Calculated properties

gas-phase ion-pair dissociation e⁻ + PtOCl → PtO⁺ + Cl⁻ + e⁻ | r²SCAN-D4//ωB97X-D3(BJ) (remark: not checked against measurements; a ground state's spin is unsure) | thermodynamic threshold energy at 0 K 10.02 eV
the gas-phase ion-pair formation e⁻ + InMe2(SMe) → InMe2⁺ + SMe⁻ + e⁻ | CCSD(T)//ωB97X-D3(BJ) (remark: not checked against measurements) | thermodynamic threshold energy at 0 K 7.22 eV
the gas-phase dissociative electron attachment e⁻ + In(dmp) → In + dmp⁻, dmp: 3-dimethylaminopropyl | ωB97M-V//ωB97X-D3(BJ) (remark: not checked against measurements) | thermodynamic threshold energy at 0 K 2.43 eV
gas-phase electron–MoF5Cl collision process yielding the MoF4Cl⁺ fragment ion, a neutral F atom and 2 free electrons | CCSD(T)//ωB97X-D3(BJ) (remark: not checked against measurements; some of this molecule's thresholds have a large triples correction) | thermodynamic threshold energy at 0 K 13.17 eV
gas-phase dissociative electron attachment e⁻ + nBuNH2 → NH2CH2CH2⁻ + C2H5, parent molecule: butylamine | B2GP-PLYP-D3(BJ)//ωB97X-D3(BJ) (remark: not checked against measurements) | thermodynamic threshold energy at 0 K 3.44 eV
gas-phase dissociative ionization e⁻ + TiCpCl → TiCl + Cp⁺ + 2 e⁻ | PBE0-D3(BJ)//ωB97X-D3(BJ) (remark: not checked against measurements) | thermodynamic threshold energy at 0 K 12.77 eV
electron-induced dipolar dissociation of gaseous Ga(NCO)2 into Ga(NCO)⁺ and NCO⁻ | CCSD(T)//ωB97X-D3(BJ) (remark: not checked against measurements) | thermodynamic threshold energy at 0 K 8.34 eV
gas-phase electron–NbF2Cl3 collision process yielding the NbF2Cl2⁺ fragment ion, a neutral Cl atom and 2 free electrons | PBE0-D3(BJ)//ωB97X-D3(BJ) (remark: not checked against measurements) | thermodynamic threshold energy at 0 K 11.24 eV